First-principles data

Formula & Symmetry & System & lab value & Method & Remark & Calculated band gap E$_g$ [eV] \\
\hline
Zn2TiON2 & Cmc21 & - & - & hybrid DFT (HSE06) & - & 3.37 \\
Mn1 O4 W1 & P2/c, #13 & - & - & hybrid DFT (HSE06) & - & 3.17 \\
N2 Zn1 Zr1 & I4$_1$/amd, #141 & - & - & hybrid DFT (HSE06) & - & 1.73 \\
stannite-type Cu$_2$ZnGeSe$_4$ & - & - & Cu2ZnGeSe4 (tetragonal): band gap = 1.63 eV & hybrid DFT (HSE06) & - & 0.85 \\
GeAs4Te7 & P-3m1 & - & - & hybrid DFT (HSE06) & - & 0.51 \\
chalcopyrite CuGaS$_2$ & - & - & band gap = 2.38 eV (chalcopyrite, 298 K) & DD-r2SCANH with spin-orbit coupling & - & 2.24 \\
Ba1 Cu1 Te3 Y1 & Cmcm, #63 & - & - & hybrid DFT (HSE06) & - & 1.16 \\
beta-OsP$_4$ & - & start: r²SCAN & band gap = 0.6 eV (h, triclinic, powder, 450 to 500 K, thermal gap, twice the resistivity activation energy, resistivity vs temperature) & GW (G₀W₀@r2SCAN) & - & 1.84 \\
C1 La2 & R$\bar{3}$m, #166 & - & - & DFT (r2SCAN) & - & 0.00 \\
ordered Mg$_{0.2}$Zn$_{0.8}$O & P3m1, #156 & - & Mg0.2Zn0.8O (alloy, wurtzite, P63mc): optical gap = 3.75 eV (film, 300 K, nominal composition, Mg fraction 0.1725 by EDX, Tauc plot of absorption) & HSE06+D3 & - & 2.76 \\
L12 NbCo$_3$ & - & treated as non-magnetic & - & DFT (r2SCAN) & - & 0.00 \\
Ag2 Al1 B1 O4 & I$\bar{4}$, #82 & - & - & TASK & - & 2.05 \\
Ba2O(SeO4) & P21/c & - & - & hybrid DFT (HSE06) & - & 3.33 \\
In1 Li1 Se4 Si1 & I$\bar{4}$, #82 & - & - & hybrid DFT (HSE06) & - & 2.89 \\
Se4 Tb5 & R$\bar{3}$m, #166 & - & - & DFT (r2SCAN) & 4f levels left out & 0.00 \\
chalcopyrite ZnSnP2 & I-42d & - & band gap = 1.66 eV (298 K, direct) & DD-r2SCANH with spin-orbit coupling & - & 1.70 \\